Simulation summary

Crystal, Space group, Case, Functional, Remark, Result
In3Al3P5Sb, Pm, "Pb_In center (next to 4 P), 1 in 6", PET-OMat-S (machine-learned potential), -, substitution energy 1.27 eV
Ta2Si(100) surface, I4/mcm, 15.3 Å film, PET-OMAD-S (machine-learned potential), -, surface energy 3.24 J/m²
RhPt2Zn4, I4/mmm, -, r²SCAN+D3(BJ), -, density of states within about 0.4 eV of the Fermi level 0.267 states/eV per atom
Hf2TaS4Se2, C2/m, -, PET-OMAD-S (machine-learned potential), doubtful: it includes the strain energy of another functional's geometry, energy of formation -1.31 eV per atom
Sc4Ru2ZnGa, R-3m, "(11-20) surface, 9.1 Å film", PBEsol, -, density of states within about 0.2 eV of the Fermi level 0.752 states/eV per atom
gamma-InSe, R3m, "Pt substituting for In (site 2 of 2), 1 in 14", rVV10, -, theoretical gap between filled and empty levels 0.000 eV
ordered Sc0.2In0.8N(010) surface, Cm, 7.0 Å film, optB88-vdW, -, theoretical band gap 0.78 eV
ordered In0.6Ga0.4P0.2As0.8(010) surface, Cm, 8.3 Å film, LDA, doubtful: it includes the strain energy of another functional's geometry, surface energy 0.71 J/m²
ScHfMo4, F-43m, "Mo_Hf^0 center, 24-atom cell, from the pure elements", r2SCAN, -, defect formation energy 1.13 eV
AuBi(10-10) surface, P63/mmc, 11.9 Å film, r2SCAN, -, density of states within about 0.2 eV of the Fermi level 0.375 states/eV per atom
SrCu2SnSb2, P-3m1, "V_Sb^0 center, 24-atom cell, from the pure elements", PET-OMAD-S (machine-learned potential), -, defect formation energy 1.86 eV
SrSi2-type BaSi2, -, "Sr_Ba center, 1 in 8", PET-MAD-S 1.6 (machine-learned potential), -, substitution energy 0.09 eV
Hf2Mo2C3, C2/m, "(110) surface, 9.0 Å film", rev-vdW-DF2, -, theoretical band gap 0.00 eV
CoPSe, P21/c, -, HSE06, -, theoretical widest gap near the Fermi level 0.927 eV; theoretical gap between filled and empty levels 0.927 eV
InNbO4, P2/c, "Pt_In center, 1 in 8", HSE06, -, theoretical widest gap near the Fermi level 1.898 eV; theoretical gap between filled and empty levels 1.898 eV; net spin moment of the cell 1 μB; largest spin moment on one atom 0.577 μB
Ti2Pd2GaSb, I-42d, -, SevenNet-0 (machine-learned potential), -, bulk modulus 114 GPa
GeSb2Se4, R3m, "V_Sb^0 center (site 2 of 2), 28-atom cell", vdW-DF-C09, -, theoretical widest gap near the Fermi level 0.284 eV; theoretical gap between filled and empty levels 0.000 eV
ZrCoSi3(100) surface, Cmmm, 3.8 Å film, PBEsol+SOC, -, net moment 0.16 μB per atom
ordered Cs0.5K0.5InPb, P4mm, "Cs_i^0 center, 24-atom cell", r2SCAN, doubtful, density of states within about 0.4 eV of the Fermi level 0.198 states/eV per atom
Ga6NP2As3, Pm, -, r2SCAN, -, lattice constant a 6.629 Å; lattice constant b 3.830 Å; lattice constant c 9.337 Å
BaRh2Zn(11-20) surface, R3m, 10.9 Å film, HSE06, doubtful: it includes the strain energy of another functional's geometry, surface energy 1.11 J/m²
Y10Ga3Bi3, P-62m, -, r2SCAN, -, density of states within about 0.4 eV of the Fermi level 0.633 states/eV per atom
Mg2Zn5S6Se, R3m, "In_Zn center (site 5 of 5), 1 in 15", HSE06, -, theoretical widest gap near the Fermi level 1.879 eV; theoretical gap between filled and empty levels 0.000 eV
ZrV3C4, R-3m, "Vac_V^0 center (site 1 of 2), 32-atom cell", LDA, -, density of states within about 0.4 eV of the Fermi level 0.443 states/eV per atom
ZrTaCo3Ni, R3m, -, WC, doubtful: the smearing may have much effect on the result, net moment 0.00 μB per atom
Bi3InSb2Te9, Cm, -, r²SCAN+D3(BJ)+SOC, doubtful: the gap is so narrow that the bands may be crossed or inverted, theoretical band gap 0.10 eV
BaFeN3(010) surface, C2/m, 6.6 Å film, r2SCAN, -, mean distance to the nearest neighbour 1.704 Å; distance between the film's outermost nuclei 4.638 Å; shortest distance between two atoms 1.167 Å
Sr2BiF2, -, "(101)-cut slab, about 8 Å thick (on the ordered crystal's own axes), with Cl for the outermost F", PBEsol, -, theoretical band gap 0.00 eV
GdSeO3Cl(010) surface, Pnma, 7.0 Å film, HISS, -, net moment 1.17 μB per atom
Zr2S3, P-31c, "V_S^0 center, 40-atom cell, Zr-rich", PBEsol, -, defect formation energy 1.27 eV
Ti8Zn(001) surface, I4/mmm, 7.8 Å film, BEEF-vdW, -, density of states within about 0.2 eV of the Fermi level 1.382 states/eV per atom
BaNiGe2(11-20) surface, R-3m, 14.2 Å film, PBEsol, -, surface energy 0.84 J/m²